Simulation summary

MS-PBEl gives Se(Te) in La2BiTe in R-3m (1 in 7) a density of states within about 0.4 eV of the Fermi level of 0.464 states/eV per atom.
MACE-MPA-0 (machine-learned potential) gives VReCoPt in P2/m a shear modulus (Hill average) of 136.8 GPa, a Young's modulus (Hill average) of 351.3 GPa, a Poisson's ratio (Hill average) of 0.284, a longitudinal speed of sound in a polycrystal of 5.461 km/s, a transverse speed of sound in a polycrystal of 3.001 km/s and an elastic Debye temperature of 419.1 K.
hybrid DFT (HSE06) predicts that CaAsSe3 in P1 has a computed widest gap near the Fermi level of 1.884 eV and a computed gap between filled and empty levels of 1.884 eV.
DFT (PBEsol) predicts that Zn(Ag) (site 2 of 2) in Ag3NbSe2Te2 in Cmm2 (1 in 12) has a net spin moment of the cell of 1 μB and a largest spin moment on one atom of 0.287 μB.